triclinic Sr₂₃ThPoTe₇O₄₈ in P-1 by r²SCANh => crystallographic density D_x 5.70 g/cm^3, decomposition energy (negative if stable) 32 meV/atom
cubic ScMgNi₄ in F-43m by r2SCAN => crystallographic density D_x 6.45 g/cm^3, decomposition energy (negative if stable) -33 meV/atom, E_coh 4.44 eV per atom, N(E_F) 0.65 per eV per atom
CaAl in Cmcm by r2SCAN => crystallographic density D_x 2.03 g/cm^3, decomposition energy (negative if stable) 32 meV/atom, E_coh 3.10 eV per atom, N(E_F) 0.44 per eV per atom
monoclinic LiSr₃AlSb₂Se₂ in P2₁/c by r2SCAN => crystallographic density D_x 4.39 g/cm^3, decomposition energy (negative if stable) -4 meV/atom, E_coh 3.81 eV per atom
NiPtPb3 in Pnma by PBEsol => crystallographic density D_x 13.03 g/cm^3, decomposition energy (negative if stable) 71 meV/atom, N(E_F) 0.46 per eV per atom
rhombohedral LiIn₅Se₈ in R-3m by r2SCAN => crystallographic density D_x 5.56 g/cm^3, decomposition energy (negative if stable) 28 meV/atom, E_coh 3.18 eV per atom
tetragonal NaMg₂Ta₃Re₂ in P4/mmm by r2SCAN => crystallographic density D_x 10.44 g/cm^3, E_coh 5.47 eV per atom, N(E_F) 0.646 per eV per atom
monoclinic IrSiS in P2₁/c by r²SCAN+rVV10 => crystallographic density D_x 8.95 g/cm^3, decomposition energy (negative if stable) 73 meV/atom, E_coh 5.81 eV per atom
triclinic Ca₄PrTb₃Al₄Te₁₆ in P-1 by r²SCAN+rVV10 => crystallographic density D_x 4.91 g/cm^3, decomposition energy (negative if stable) 16 meV/atom
hexagonal KBaBi in P6₃/mmc by r²SCAN+rVV10 => crystallographic density D_x 5.33 g/cm^3, E_coh 2.83 eV per atom
LaNdGa2O6 in P21/m by r2SCAN => crystallographic density D_x 7.36 g/cm^3, decomposition energy (negative if stable) 2 meV/atom
trigonal Ti₁₆Cu₁₁P₁₆Te₈ in P-3m1 by r2SCAN => crystallographic density D_x 5.64 g/cm^3, E_coh 4.50 eV per atom, N(E_F) 0.344 per eV per atom
tetragonal NaRu₅Zn₂Al₂As in P4/nmm by r2SCAN => crystallographic density D_x 7.93 g/cm^3, decomposition energy (negative if stable) 136 meV/atom, E_coh 4.44 eV per atom, N(E_F) 0.73 per eV per atom
BaHf6N8 in P2/c by r²SCAN+rVV10 => crystallographic density D_x 10.39 g/cm^3, decomposition energy (negative if stable) -3 meV/atom, E_coh 7.27 eV per atom, N(E_F) 0.14 per eV per atom
monoclinic Li₃Mg₂Cr₃Si₄O₁₆ in C2/m by r²SCAN+U => crystallographic density D_x 3.86 g/cm^3, decomposition energy (negative if stable) 105 meV/atom
wurtzite-derived Mg₂SbN₃ by r2SCAN => crystallographic density D_x 4.35 g/cm^3, decomposition energy (negative if stable) -14 meV/atom, E_coh 3.92 eV per atom
monoclinic GaSe (gallium selenide) in C2/m by vdW-DF-cx => crystallographic density D_x 5.04 g/cm^3, decomposition energy (negative if stable) 10 meV/atom [expt.: GaSe (hexagonal (lamellar)): density = 5.01 g/cm³]
TiB in P63/mmc by r2SCAN => crystallographic density D_x 4.41 g/cm^3, E_coh 6.24 eV per atom, N(E_F) 0.428 per eV per atom [expt.: TiB (Pnma): density = 4.5 g/cm³, cohesive energy = 279 kcal/mol, or 6.05 eV per atom (298 K)]
orthorhombic TiTaFeCoAs₂ in Pmn2₁ by PBEsol => crystallographic density D_x 9.38 g/cm^3, decomposition energy (negative if stable) -12 meV/atom
orthorhombic Ac₂NiN in Cmcm by r2SCAN => crystallographic density D_x 9.50 g/cm^3, decomposition energy (negative if stable) 32 meV/atom, E_coh 4.85 eV per atom, N(E_F) 0.49 per eV per atom
cubic TiWTc₂ in Fm-3m by r2SCAN => crystallographic density D_x 11.91 g/cm^3, decomposition energy (negative if stable) -130 meV/atom, E_coh 6.75 eV per atom, N(E_F) 0.26 per eV per atom
orthorhombic MgBeTe₂ in Pmc2₁ by r²SCAN+rVV10 => crystallographic density D_x 4.34 g/cm^3, decomposition energy (negative if stable) 55 meV/atom, E_coh 3.37 eV per atom
monoclinic Tl₂Si₂O₇ in P2₁/c by r2SCAN => crystallographic density D_x 6.84 g/cm^3, E_coh 5.02 eV per atom
tetragonal BaSc₄Fe₂Sb₂ in P4/mmm by r2SCAN => crystallographic density D_x 5.00 g/cm^3, decomposition energy (negative if stable) 114 meV/atom, E_coh 4.20 eV per atom, N(E_F) 0.53 per eV per atom
FeIr3 in Pm-3m by r2SCAN => crystallographic density D_x 19.05 g/cm^3, decomposition energy (negative if stable) 31 meV/atom, E_coh 6.59 eV per atom, N(E_F) 0.93 per eV per atom [expt.: density = 19.3 g/cm³ (chengdeite, X-ray density)]
NaZr8In4Al2N4 in Pmm2 by PBEsol => crystallographic density D_x 6.10 g/cm^3, decomposition energy (negative if stable) 126 meV/atom, N(E_F) 0.63 per eV per atom
orthorhombic In₄Sb₂Te₃ in Imm2 by r²SCAN+rVV10 => crystallographic density D_x 5.59 g/cm^3, decomposition energy (negative if stable) 26 meV/atom, E_coh 2.94 eV per atom
monoclinic SrO₂ (strontium peroxide) in P2/c by r²SCAN+U+rVV10 => crystallographic density D_x 4.62 g/cm^3 [expt.: SrO2 (I4/mmm): density = 4.78 g/cm³]
erbium titanate pyrochlore by r²SCAN+U => crystallographic density D_x 7.13 g/cm^3, decomposition energy (negative if stable) -17 meV/atom [expt.: density = 7000 kg/m³]
monoclinic BeGaAlGeN₄ in Pc by r2SCAN => crystallographic density D_x 4.84 g/cm^3, decomposition energy (negative if stable) 20 meV/atom, E_coh 5.09 eV per atom
trigonal Mg₂CdO₃ in P-3m1 by r2SCAN => crystallographic density D_x 5.51 g/cm^3, decomposition energy (negative if stable) 56 meV/atom, E_coh 4.52 eV per atom
ThZnAsN in P63mc by r2SCAN => crystallographic density D_x 8.30 g/cm^3, decomposition energy (negative if stable) 19 meV/atom, E_coh 5.07 eV per atom